r2SCAN run on ZrTi2Ni9 in R3m finished: plasma frequency = 2.22 eV, rms Fermi velocity = 2.60 ×10⁵ m/s, resistivity times mean free path = 37.7 ×10⁻¹⁶ Ω m², lowest plasma frequency = 2.10 eV, highest plasma frequency = 2.44 eV, resistivity times mean free path along best axis = 24.5 ×10⁻¹⁶ Ω m²